thermal ALD of Ru on Ru(0001) from Ru(Me-amd)2(CO)2, then CH3CH2I, then H2, doses: 10 Pa for 2 s then 100 Pa for 10 s then 100 Pa for 10 s, with 5 s purges, Me-amd: N,N'-dimethylacetamidinate / a mean-field microkinetic model on RPBE//rev-vdW-DF2 (worse than guessing on published processes) (remark: this model missed its lab check; the model has no sink for the precursor's carbon, so any that stays limits growth; no growth of Ru, with solid C favoured; that may be false, as this functional puts deposition too far uphill) / net Ru atom uptake per ALD cycle at 100 °C: 0.00 atoms/nm² / net Ru atom uptake per ALD cycle at 200 °C: 0.00 atoms/nm² / net Ru atom uptake per ALD cycle at 300 °C: 0.00 atoms/nm² / net Ru atom uptake per ALD cycle at 400 °C: 0.00 atoms/nm²